Formula, Symmetry, Case, Functional, Remark, Result
monoclinic ZrO₂, P2₁/c, "W diffusing interstitially, 6+ charge state", HSE, "r2SCAN's barrier changed by -0.81 eV from the smaller supercell to the larger, so it may not be converged in the cell's size; The r2SCAN search in 96 sites also met a path whose top is at only about 2.0 eV", energy barrier for migration along [1 0 1] 2.23 eV
zincblende GaSb, -, "H diffusing interstitially, 1- charge state", r²SCAN, -, activation energy for 3D migration 0.91 eV
CaLa2B10O19, C2, "Ca migration by the interstitial mechanism, charge: 2, path: the easiest", r²SCAN on a learned potential's paths, -, migration energy 1.95 eV
GeO2, -, "La migration by the vacancy mechanism, rutile, on Ge's site, paired with a vacancy of Ge, charge -5", RPA+ on HSE06's orbitals, this method missed its lab check, migration energy barrier in the [0 0 1] direction 2.70 eV
ZnTe, F-43m, "Ge migration by the interstitial mechanism, zinc-blende, charge +2", r²SCAN, -, migration barrier for 3D diffusion 1.29 eV
YF3, -, "W migration by the interstitial mechanism, orthorhombic, charge +2, unpaired electrons: 2", HSE, this method missed its lab check, migration energy barrier in the [0 1 0] direction 1.81 eV
hcp Co, P6₃/mmc, vacancy-mediated Ru diffusion on the Co sublattice, r²SCAN, "In r2SCAN this host's supercell distorts by itself, as its close-packed layers shift by about 0.02 Å into pairs, which gains about 0.3 eV", migration barrier for 3D diffusion 0.82 eV; highest TS energy among impurity hops 0.52 eV; activation energy of the diffusion coefficient 2.59 eV
wurtzite GaN, -, "Ca diffusing interstitially, 2+ charge state", HSE, "r2SCAN's value in the smaller cell, where this and the later corrections are taken, differs from the larger cell's by 0.28 eV; this method missed its lab check", activation energy for migration in the (0 0 1) plane 1.29 eV
chalcopyrite CdSnP₂, I4̄2d, "Cd diffusing interstitially, ion charge: 2, path: the easiest", HSE06 on a learned potential's paths, -, migration energy 0.41 eV
rutile TiO₂, P4₂/mnm, "B diffusing interstitially, 3+ charge state", r²SCAN, -, energy barrier for migration along [0 0 1] 0.67 eV; upper-bound migration barrier for 3D percolation 1.83 eV
bixbyite In₂O₃, -, "vacancy-mediated Ga diffusion on the In sublattice, 3- charge state", HSE, this method missed its lab check, activation energy for 3D migration 1.91 eV
SiGe, F-43m, "K migration by the interstitial mechanism, ordered zinc-blende, charge +1", HSE, -, migration barrier for 3D diffusion 1.52 eV